Computed values

Task: estimate the M06-SX result for Cl at the Br position (Cl(Br)) (5-fold site) in FeNa2Br4 in Cmmm (x_Cl = 25%) (remark: doubtful: the run may have ended in a false, metastable or unconverged electronic or spin state).
Answer: computed widest DOS gap near the Fermi level EF 4.142 eV and computed highest occupied to lowest unoccupied eigenvalue gap 4.142 eV

Task: estimate the DFT (PBEsol) result for a neutral Co-on-Ga antisite (Co(Ga)) (12-fold site) in Ga6Co5 in C2/m (33-atom host supercell).
Answer: mean outward relaxation of the nearest neighbours around the defect -0.030 Å and maximum host-atom displacement 0.093 Å

Q: What does PBEsol+DMFT give for Mn12Ge2SnSi in Fm-3?
A: The largest local d moment surviving at long times in the paramagnet is 3.298 μB and the maximum short-time (τ = 0) d-shell moment is 3.512 μB.

Task: estimate the r2SCAN+D3(BJ) result for an Al3AgSc3Ge2(10-10) slab in P-62m (5.8 Å slab).
Answer: work function Φ 3.38 eV

Task: estimate the r2SCAN+SOC result for Pt at the Ag position (Pt(Ag)) in SnAgAu2 in P4/mmm (1 in every 8 substituted) (remark: doubtful: it includes the strain energy of another functional's geometry).
Answer: substitution energy -0.11 eV

Task: estimate the vdW-DF3-opt2 result for Sc6PdSi2 in P31m (remark: doubtful: the cell's symmetry or starting geometry may have kept it from a lower structure).
Answer: DOS near EF (about ±0.4 eV) 1.328 states/eV per atom

Task: estimate the SevenNet-l3i5 (machine-learned potential) result for Al2Ga2RhRu3Ta4 in Imm2.
Answer: volume 15.5 A^3/atom

Task: estimate the DFT (r2SCAN) result for Ni substituting for Ir in ZrIrP in P31m (1 in 9).
Answer: DOS near EF (about ±0.4 eV) 0.472 states/eV per atom